First-principles data

r2SCAN gives a V_N–H pair near the SiO$_2$/GaN(1$\bar{1}$00) heterointerface (at a depth of 0.5 Å in the GaN from interface 1) (remark: one site in one model; includes a wider rearrangement of the stack; the carrier is trapped on other atoms nearby; not checked against measurements) a H trapping energy relative to the H interstitial 5.7 Å into GaN (positive = bound), E$_F$ = E$_C$ of GaN of 2.14 eV.